Simulation summary

According to PBEsol+D3, a neutral native Tl interstitial in rhombohedral TlAgNa2F6 (R3) (30-atom cell, μi = μi(pure element)) (remark: doubtful: it includes the strain energy of another functional's geometry) has a formation energy of 0.26 eV.
According to DFT-PBEsol, neutral antisite Cu on the Al sublattice (site 3 of 3) in tetragonal Al4Cu3AgLa2 (P-4m2) (30-atom cell, μi = μi(pure element)) has a formation energy of 1.01 eV.
According to OFR2, a neutral missing Ta atom in tetragonal Ir2TaMg (P4/mmm) (32-atom cell, μi = μi(pure element)) has a formation energy of 2.04 eV.
At the PBEsol+D3(BJ) level, a neutral missing As atom (site 1 of 2) in trigonal Al3PAsSb (P3m1) (48-atom cell, μi = μi(pure element)) (remark: doubtful: it includes the strain energy of another functional's geometry) shows a formation energy of 3.98 eV.
According to PET-MAD-S 1.6 (machine-learned potential), neutral antisite Y on the Ru sublattice in tetragonal PdRuYSi2 (I-4m2) (25-atom cell, μi = μi(pure element)) has a formation energy of 2.04 eV.
At the DFT-PBEsol level, a neutral Pd vacancy (site 3 of 6) in Pd15CuIn4 (P4/mmm) (40-atom cell, from the pure elements) shows a formation energy of 1.28 eV.
At the DFT-HSE06 level, a neutral missing Si atom (site 2 of 4) in orthorhombic Ni3Co3Si4 (Pmm2) (30-atom cell, μi = μi(pure element)) (remark: doubtful: it includes the strain energy of another functional's geometry) shows a formation energy of 1.72 eV.
According to DFT-r2SCAN, neutral antisite Pd on the Cu sublattice (site 3 of 4) in trigonal Sn5Cu4Au2Pd (P3m1) (36-atom cell, μi = μi(pure element)) has a formation energy of -0.42 eV.
At the DFT-r2SCAN level, a neutral Au interstitial in FrAuSe (Cmcm) (24-atom cell, from the pure elements) shows a formation energy of 1.71 eV.
At the OFR2 level, a neutral missing Hf atom (site 1 of 2) in trigonal NbZr2Hf2S10 (P3m1) (45-atom cell, μi = μi(pure element)) (remark: doubtful: it includes the strain energy of another functional's geometry) shows a formation energy of 7.42 eV.
According to DFT-r2SCAN, neutral antisite Zr on the Al sublattice in monoclinic Sn2AlZr5 (C2/c) (32-atom cell, μi = μi(pure element)) has a formation energy of 2.66 eV.
According to SCAN, a neutral missing Ge atom (site 5 of 11) in monoclinic SnGe11 (Pm) (24-atom supercell, Sn-rich conditions) (remark: doubtful: it includes the strain energy of another functional's geometry) has a formation energy of 2.71 eV.